DFT results

| Crystal | Space group | System | Functional | Remark | Substitution energy [eV] |
|---|---|---|---|---|---|
| ε-indium monoselenide | - | Al at the In position (AlIn) (site 2 of 2), 1-in-16 replacement | r2SCAN+D3(BJ) | - | -0.30 |
| Fe4Al3B2 | P4/mmm | Sn substituting for Al (next to 2 Al, 4 B and 8 Fe), 1 in 12 | PBEsol | - | 3.12 |
| Na2ScSbTe4 | #10 | Ti at the Sb position (TiSb), 1-in-4 replacement | SCAN+rVV10 | doubtful: it includes the strain energy of another functional's geometry | -1.59 |
| Y2AgCu4Ga3 | #21 | Sn at the Ga position (SnGa) (4-fold site), 1-in-9 replacement | TM | doubtful: it includes the strain energy of another functional's geometry | -0.25 |